Q³ α-cristobalite SiO$_2$(101) surface (4.9 SiOH nm⁻²), band of the Sn-O stretch of OH bonded to Sn (one mode per cell) at the reacting site after the step Sn-O-H* + HfCl4 → Sn-O-HfCl3* + HCl (earlier: SnCl4 binds at O-H and loses Cl as HCl, then H2O replaces the grafted group's Cl with OH, releasing HCl (three times)), cell area 1.6 nm² | PBEsol (remark: such values missed their lab check in r2SCAN+rVV10; the product may have lower forms) | harmonic frequency: 581 cm^-1